Simulation summary

[r2SCAN] Nb2Ru in P-3m1: Nb-4d N(EF) per eV per Nb atom = 0.39, Ru-4d N(EF) per eV per Ru atom = 0.31
[r2SCAN] Y4IrAg3 in P4/mmm: Y-4d N(EF) per eV per Y atom = 0.77, Ir-5d N(EF) per eV per Ir atom = 0.59, Ag-4d N(EF) per eV per Ag atom = 0.067
[r2SCAN+rVV10] Bi2CuTiS5 in Cmc21: Bi-6s N(EF) per eV per Bi atom = 0.007, Bi-6p N(EF) per eV per Bi atom = 0.54, Cu-3d N(EF) per eV per Cu atom = 0.046, Ti-3d N(EF) per eV per Ti atom = 0.96, S-3p N(EF) per eV per S atom = 0.080
[r2SCAN] AlNiEr in P-62m: Er-5d N(EF) per eV per Er atom = 0.81, Ni-3d N(EF) per eV per Ni atom = 0.49, Al-3p N(EF) per eV per Al atom = 0.63
[r2SCAN] Ru2CrGa in Fm-3m: Ru-4d N(EF) per eV per Ru atom = 1.30, Cr-3d N(EF) per eV per Cr atom = 2.71, Ga-4s N(EF) per eV per Ga atom = 0.066, Ga-4p N(EF) per eV per Ga atom = 0.37
[r2SCAN] Ca3PdPt8 in R-3m: Ca-3d N(EF) per eV per Ca atom = 0.11, Pd-4d N(EF) per eV per Pd atom = 0.43, Pt-5d N(EF) per eV per Pt atom = 0.69
[r2SCAN] Ni2H in P-3m1: Ni-3d N(EF) per eV per Ni atom = 1.58, H-1s N(EF) per eV per H atom = 0.033
[r2SCAN] Mo4Co3 in P6/mmm: Mo-4d N(EF) per eV per Mo atom = 0.65, Co-3d N(EF) per eV per Co atom = 0.69